gaseous Si(OMe)3(Me-amd)⁺, doublet, cation of: (N,N'-dimethylacetamidinato)trimethoxysilane by ωB97X-D3(BJ) -> minimum bond angle θ(O–Si–O) 109 degrees, largest ∠O–Si–O 117 degrees